First-principles data

ScYP (space group I4/mmm) / r2SCAN (remark: metallic, and in good metals electrons carry most of the heat) / Pugh's ratio B/G: 1.46 / compressional wave velocity: 6.10 km s⁻¹ / transverse speed of sound: 3.65 km s⁻¹ / average sound velocity: 4.04 km s⁻¹ / Debye temp.: 436 K / minimum lattice thermal conductivity: 0.98 W/m-K
PdMg3Y4 (space group P4/mmm) / r2SCAN (remark: metallic, and in good metals electrons carry most of the heat) / Pugh's ratio B/G: 2.08 / compressional wave velocity: 4.43 km s⁻¹ / transverse speed of sound: 2.40 km s⁻¹ / average sound velocity: 2.68 km s⁻¹ / Debye temp.: 269 K / minimum lattice thermal conductivity: 0.59 W/m-K
Tl3Dy (space group Pm-3m) / r2SCAN (remark: metallic, and in good metals electrons carry most of the heat) / Pugh's ratio B/G: 3.10 / compressional wave velocity: 2.55 km s⁻¹ / transverse speed of sound: 1.21 km s⁻¹ / average sound velocity: 1.36 km s⁻¹ / Debye temp.: 136 K / minimum lattice thermal conductivity: 0.31 W/m-K
CaPdSn3 (space group I4mm) / r2SCAN (remark: metallic, and in good metals electrons carry most of the heat) / Pugh's ratio B/G: 5.08 / compressional wave velocity: 3.56 km s⁻¹ / transverse speed of sound: 1.40 km s⁻¹ / average sound velocity: 1.59 km s⁻¹ / Debye temp.: 161 K / minimum lattice thermal conductivity: 0.41 W/m-K
RbVO(SO4)2 (space group P212121) / r2SCAN / Pugh's ratio B/G: 1.67 / compressional wave velocity: 4.06 km s⁻¹ / transverse speed of sound: 2.35 km s⁻¹ / average sound velocity: 2.60 km s⁻¹ / Debye temp.: 319 K / minimum lattice thermal conductivity: 0.83 W/m-K
WIrTe4 (space group Cm) / r²SCAN+rVV10 / Pugh's ratio B/G: 1.69 / compressional wave velocity: 2.75 km s⁻¹ / transverse speed of sound: 1.58 km s⁻¹ / average sound velocity: 1.76 km s⁻¹ / Debye temp.: 175 K / minimum lattice thermal conductivity: 0.37 W/m-K
Rh2HfY (space group P4/mmm) / r2SCAN (remark: metallic, and in good metals electrons carry most of the heat) / Pugh's ratio B/G: 3.76 / compressional wave velocity: 4.38 km s⁻¹ / transverse speed of sound: 1.94 km s⁻¹ / average sound velocity: 2.19 km s⁻¹ / Debye temp.: 247 K / minimum lattice thermal conductivity: 0.66 W/m-K
Al3HfSc4 (space group P4/mmm) / r2SCAN (remark: metallic, and in good metals electrons carry most of the heat) / Pugh's ratio B/G: 1.77 / compressional wave velocity: 5.65 km s⁻¹ / transverse speed of sound: 3.21 km s⁻¹ / average sound velocity: 3.56 km s⁻¹ / Debye temp.: 389 K / minimum lattice thermal conductivity: 0.90 W/m-K
rock salt BaO / r2SCAN / Pugh's ratio B/G: 2.04 / compressional wave velocity: 4.58 km s⁻¹ / transverse speed of sound: 2.50 km s⁻¹ / average sound velocity: 2.79 km s⁻¹ / Debye temp.: 299 K / minimum lattice thermal conductivity: 0.69 W/m-K [experiment: longitudinal speed of sound = 4.523 km/s (rock salt, 298 K, adiabatic, Hill average of single-crystal constants, ultrasonic pulse), transverse speed of sound = 2.43 km/s (rock salt, 298 K, adiabatic, Hill average of single-crystal constants, ultrasonic pulse), Debye temperature = 291 K (NaCl structure, from elastic constants, from measured elastic constants)]
Pt4AlSi3 (space group Pm) / r2SCAN (remark: metallic, and in good metals electrons carry most of the heat) / Pugh's ratio B/G: 2.35 / compressional wave velocity: 4.91 km s⁻¹ / transverse speed of sound: 2.56 km s⁻¹ / average sound velocity: 2.86 km s⁻¹ / Debye temp.: 344 K / minimum lattice thermal conductivity: 0.91 W/m-K
cubic SrRbCl3 / r²SCAN+rVV10 / Pugh's ratio B/G: 2.19 / compressional wave velocity: 3.85 km s⁻¹ / transverse speed of sound: 2.05 km s⁻¹ / average sound velocity: 2.29 km s⁻¹ / Debye temp.: 208 K / minimum lattice thermal conductivity: 0.41 W/m-K
Au2Pt5La4 (space group P2/m) / r2SCAN (remark: metallic, and in good metals electrons carry most of the heat) / Pugh's ratio B/G: 3.67 / compressional wave velocity: 3.19 km s⁻¹ / transverse speed of sound: 1.43 km s⁻¹ / average sound velocity: 1.61 km s⁻¹ / Debye temp.: 167 K / minimum lattice thermal conductivity: 0.41 W/m-K